Calculations on a freestanding [001]-oriented nanowire, 0.45 nm in diameter, of TiAl (titanium aluminide) [P4/mmm] (indices of the four-atom cell, 4 atoms per repeat, as Al2Ti2) with DFT (r2SCAN) (remark: magnetic here, unlike the bulk, perhaps spuriously) yield a highest atom-resolved magnetic moment of 1.12 μB, a minimum local magnetic moment (negative if antiparallel to the largest) of -0.04 μB and a net magnetic moment per 4-atom cell (sum of atomic moments) of 2.16 μB. Calculations on a single gas-phase pair of neutral I and Ba atoms (lowest electronic state found, unrestricted calculation) with scalar-relativistic r2SCAN yield a ⟨S²⟩(R = 0.8 Å) of 3.78, a ⟨S²⟩(R = 0.9 Å) of 4.37, a ⟨S²⟩(R = 1 Å) of 3.76, a ⟨S²⟩(R = 1.1 Å) of 3.76, a ⟨S²⟩(R = 1.2 Å) of 0.75 and a ⟨S²⟩(R = 1.3 Å) of 3.76. With RPBE//rev-vdW-DF2, we obtain for the reaction Nb(CH3O)5* → Nb(CH3O)4* + CH3O* on Si-terminated NbSi2(10-12) (remark: this method puts whole depositions too far uphill) a reaction energy for separately adsorbed reactants and products of -0.76 eV. Calculations on the gas-phase silylation reaction Rh(CH₂CHCH₂)₃ + SiHCl₃ → Rh(CH₂CHCH₂)₂(SiCl₃) + CH₃CHCH₂ with PW6B95-D3(BJ)//ωB97X-D3(BJ) (remark: not checked against measurements) yield an activation enthalpy ΔH‡ at 298 K for the singlet pathway from isolated reactants of 28.0 kJ mol⁻¹. Calculations on a Zn atom (bonded to 5 O; 2.75 Å from the defect) at interstitial H (charge -1; as a hydroxyl; nearest metals Ga at 2.4 Å, Zn at 2.6 Å, Zn at 2.8 Å, In at 2.9 Å and Ga at 3.0 Å) in amorphous In-Ga-Zn oxide (In:Ga:Zn = 4:2:3) with DFT (r2SCAN) (remark: such values missed their lab check; a learned potential made the glass; metals trap two of the electrons, and in HSE06 such forms are almost never as stable as charge +1) yield a C_Q(⁶⁷Zn) of 14.8 MHz and an electric-field-gradient (EFG) asymmetry η of 0.82. With rev-vdW-DF2//r2SCAN+rVV10, we obtain for the reaction AsH2* + H* → AsH* + H2(g) (elimination from an adsorbed fragment; the group's H leaves with the other site's H) at two bonded surface atoms (Si-AsH2 and Si-H) on otherwise H-covered Si(110) (1.25 nm² cell) (remark: not checked against measurements; the path's product lies well above the lowest) an energy of the separated products relative to the initial state of 2.01 eV, a reaction energy (to the adsorbed products, before desorption) of 1.96 eV and a gaseous product desorption energy of 0.05 eV. With LAK on r2SCAN geometries, we obtain for an O atom (bonded to 2 In and 1 Ga at 1.85 to 2.17 Å) in amorphous In-Ga-Zn oxide (In:Ga:Zn = 3:2:1) (defect-free, quenched sample 2) (remark: such values missed their lab check; a learned potential made the glass) a nuclear quadrupole coupling constant C_Q of ¹⁷O of 4.72 MHz. Calculations on a single gas-phase pair of neutral Cr and Zn atoms (lowest electronic state found, unrestricted calculation) with scalar-relativistic r2SCAN yield a ⟨S²⟩(R = 1.2 Å) of 2.57, a ⟨S²⟩(R = 1.3 Å) of 6.28, a ⟨S²⟩(R = 1.4 Å) of 12.01, a ⟨S²⟩(R = 1.5 Å) of 12.01, a ⟨S²⟩(R = 1.6 Å) of 12.01 and a ⟨S²⟩(R = 1.8 Å) of 12.01.